Simulation summary

We ran PBEsol on HSE06 geometries on the $\mathrm{Al_{C}}$–$\mathrm{B_{C}}$ pair in cubic diamond (carbon) (charge +1, spin 1/2, about Cs symmetry, nucleus: C with 4 C at 1.53 to 1.54 Å, 2.37 Å from the atom with the most spin, mean of 2 alike) (remark: probably depends on the cell's size) and found that its isotropic HFCC for ¹³C is 6.93 MHz, its b(¹³C) (where A∥ = a + 2b) is 3.88 MHz and its net spin within the atom's Voronoi cell is 0.026 electrons.

When the $\mathrm{Ag_{i}}$ defect in 4H-silicon carbide (4H polytype, charge 0, spin 1/2, about Cs symmetry, nucleus: C with 4 Si at 1.88 to 1.90 Å, 2.88 Å from the atom with the most spin, mean of 2 alike) is calculated with DD-PBE0 on HSE06 geometries (remark: this charge is never the stable one), the isotropic HFCC for ¹³C is 14.8 MHz, the b(¹³C) (where A∥ = a + 2b) is 2.96 MHz and the net spin within the atom's Voronoi cell is 0.035 electrons.

When the $\mathrm{Al_{Zr}}$–$\mathrm{C_{O}}$ pair in monoclinic zirconium dioxide (charge 0, spin 1/2, on the O site with 3 Zr at a mean 2.09 Å, about C1 symmetry, nucleus: C with 1 O at 1.45 Å, 1 Al at 1.95 Å and 2 Zr at 2.22 to 2.78 Å, part of the defect and with the most spin) is calculated with PBEsol on HSE06 geometries (remark: this charge is never the stable one), the isotropic HFCC for ¹³C is 64.4 MHz, the b(¹³C) (where A∥ = a + 2b) is 59.3 MHz and the net spin within the atom's Voronoi cell is 0.661 electrons.

We ran DD-PBE0 on HSE06 geometries on C on Al's site next to C on Al's site in alpha-Al2O3 in R-3c (charge +3, spin 1/2, about C1 symmetry, nucleus: C with 3 O at 1.27 to 1.31 Å, part of the defect, 4.17 Å from the atom with the most spin) and found that its isotropic HFCC for ¹³C is -0.04 MHz, its b(¹³C) (where A∥ = a + 2b) is 0.23 MHz and its net spin within the atom's Voronoi cell is 0.000 electrons.

We ran DD-PBE0 on HSE06 geometries on the $\mathrm{C_{N}}$–$\mathrm{C_{N}}$ pair in sinoite (disilicon dinitride oxide) (charge 0, spin 1, about C1 symmetry, nucleus: C with 3 Si at 1.81 to 1.82 Å, part of the defect and with the most spin) and found that its isotropic HFCC for ¹³C is 42.0 MHz, its b(¹³C) (where A∥ = a + 2b) is 33.2 MHz and its net spin within the atom's Voronoi cell is 0.842 electrons.